Computed values

According to r²SCAN, Pd8GaSi2 in C2/m has a real part of the dielectric function at 633 nm of -2.4 and an imaginary dielectric function ε$_{2}$(633 nm) of 18.